free-standing (001) slab of monoclinic (P21/c) Hf₀.₅Zr₀.₅O₂ with 6 cation layers, Hf and Zr on alternating planes, 2×1 lateral cell, bare faces, 2 Gd_Hf + 1 V_O in each 53 Å² cell, dopants in the outermost cation plane of the face that had the lower vacuum level prior to doping
functional: PBEsol on r²SCAN+rVV10 geometries
remark: the same calculation in r2SCAN+rVV10 missed its lab check
dopant segregation energy ΔE_seg from the slab centre (negative when favoured): -0.790 eV per Gd

unsupported 6-cation-layer (001) slab cleaved from ferroelectric o-ZrO₂ (Pca21), polar axis ∥ c, per 1×2 cell of 53 Å²: 2 OH⁻ on the positive face, 2 H⁺ on the negative face, 2 Gd-for-Zr substitutions, 1 O vacancy, with Gd in the surface cation layer at the positive end of the polarization
functional: r²SCAN on r²SCAN+rVV10 geometries
remark: the same calculation in r2SCAN+rVV10 missed its lab check; includes a lasting rearrangement of the host; the doped film is only metastable with the dopants in the middle; includes a rearrangement of a face with the dopants in the middle
dopant segregation energy ΔE_seg from the slab centre (negative when favoured): -0.217 eV per Gd